Computed values

Compound  Space group  Functional  Remark  Heat of formation [eV/atom]
Ga2Al4N3As3  Cm, #8  DFT-r2SCAN  -  -0.6
Ru3Pd3Al5Sn  Cmm2  MS-PBEl  doubtful: it includes the strain energy of another functional's geometry  -0.8
magnesium thioaluminate  R-3m, #166  rev-vdW-DF2  -  -1.3
Ca3NiMnO6  R-3c, #167  DFT-PBEsol  not the ground state  -2.4